CuZnTe2 [I-42d] was studied in r2SCAN+rVV10, where its formation energy equals -0.2 eV per atom.